First-principles data

* CaSnSiS$_4$ [Pnma]: r2SCAN+rVV10 calculated E$_P$ at the smallest direct gap 0.85 eV
* Li$_6$Cu$_8$Cd$_{15}$ [R$\bar{3}$m]: DFT (LDA) atomic volume 15.2 A^3/atom
* Na2B2Se7 [C2/c]: r2SCAN+rVV10 lowest optical phonon frequency at Γ 39 cm^-1, highest Γ-point phonon frequency including LO–TO splitting 683 cm^-1
* Rb2SeI2Br4 [I4/m]: r2SCAN+rVV10 formation energy per atom -0.96 eV per atom
* FeB-type ThSi: PBEsol, Reuss's bound at 300 K Reuss lower bound on the bulk modulus at room temperature from GGA-PBEsol 100 GPa
* Li$_2$SnAs$_2$ [Cmc2$_1$]: DFT-r2SCAN calculated E$_g$ 0.57 eV
* MoO$_3$·H$_2$O [Cc]: r2SCAN, of the electrons alone, at long wavelengths birefringence 0.301, refractive index 2.026
* InPS4 [Pc]: DFT-r2SCAN clamped-ion dielectric permittivity ε(∞) 5.46